First-principles data

Within r2SCAN+D3(BJ), ZrMo3S5Te3 in P3m1, No. 156 is found to have a lattice constant a of 3.347 Å and a lattice constant c of 26.19 Å. Neutral Va_F (next to 2 V) in rubidium vanadium fluoride Rb2VF4 in I4/mmm, No. 139 (28-atom simulation cell, with respect to the elemental phases) was studied in r²SCAN, where its formation energy equals 6.61 eV. Within r²SCAN, the Pd-Ga-Al compound Pd2Ga2Al in P-3m1, No. 164 is found to have a lattice constant a of 4.233 Å, a lattice constant c of 5.161 Å, a density of 7.864 g/cm³, a mean distance to the nearest neighbour of 2.534 Å and a shortest distance between two atoms of 2.526 Å. GdPS in Pnma, No. 62 was studied in Hartree-Fock, where its theoretical widest gap near the Fermi level equals 5.391 eV and its theoretical gap between filled and empty levels equals 5.391 eV. The (10-10) surface plane of zirconium nickel gallium antimonide Zr2Ni4GaSb in P-3m1, No. 164 (10.7 Å thick film) was studied in GGA-PBEsol, where its density of states within about 0.2 eV of the Fermi level equals 0.727 states/eV per atom. Within LDA (VWN), the Zr-Zn-Ga compound ZrZnGa2 in P4/mmm, No. 123 is found to have a density of states within about 0.4 eV of the Fermi level of 0.287 states/eV per atom. Within PET-OMat-S (machine-learned potential), Ag2SiTe3 in Imm2, No. 44 is found to have a shear modulus (Hill average) of 12.72 GPa, a Young's modulus (Hill average) of 34.42 GPa, a Poisson's ratio (Hill average) of 0.353, a longitudinal speed of sound in a polycrystal of 3.182 km/s, a transverse speed of sound in a polycrystal of 1.516 km/s and an elastic Debye temperature of 161.0 K. Within r²SCAN, Ba_Sr in SrNi2Si2N in I4/mmm, No. 139 (1 of 5 replaced) is found to have a substitution energy of 0.54 eV. Within optB86b-vdW, FeB-type TiSi is found to have a density of states within about 0.4 eV of the Fermi level of 0.418 states/eV per atom. Within OFR2, neutral Ni_Zn in Zr3Ir2NiZn2Ga in Cm, No. 8 (27-atom simulation cell, with respect to the elemental phases) (remark: doubtful: it includes the strain energy of another functional's geometry) is found to have a formation energy of 0.63 eV. Neutral Vac_Cu in copper iron sulfide CuFe2S3 in Pnma, No. 62 (24-atom simulation cell, with respect to the elemental phases) was studied in BEEF-vdW (remark: doubtful: it includes the strain energy of another functional's geometry), where its formation energy equals 0.27 eV. the Ca-Cd-Zn compound CaCdZn2 in P2_1/m, No. 11 was studied in r²SCAN, where its density of states within about 0.4 eV of the Fermi level equals 0.497 states/eV per atom. Within AM05, neutral Vac_Pb (5-fold site) in lead zirconium titanium oxide Pb2ZrTiO6 in Cm, No. 8 (40-site supercell) is found to have a theoretical widest gap near the Fermi level of 1.903 eV and a theoretical gap between filled and empty levels of 0.873 eV. The (001) surface plane of Ti-W compound Ti3W in Cmcm, No. 63 (8.8 Å thick film) was studied in HSE12s (remark: doubtful: it includes the strain energy of another functional's geometry), where its surface energy equals 2.13 J/m². Within r2SCAN+D3(BJ), the tantalum niobium tungsten sulfide TaNb2WS8 in Imm2, No. 44 is found to have a lattice constant a of 3.291 Å, a lattice constant b of 24.48 Å and a lattice constant c of 5.701 Å. The (100) surface plane of MgZn2S2Te in Imm2, No. 44 (10.0 Å thick film) was studied in PBEsol+D3(BJ), where its ionization potential equals 5.24 eV.